[RPBE on rescaled PBEsol geometries] Co in P63/mmc, free-standing 1.05 nm diameter [0001] nanowire, 33 atoms per repeat (remark: a lower magnetic state may have been missed): largest atomic moment, m_max = 2.07 μB, min. on-site moment μ_min (negative if antiparallel to μ_max) = 1.65 μB, net total of the atom-resolved magnetic moments (33-atom cell) = 58.99 μB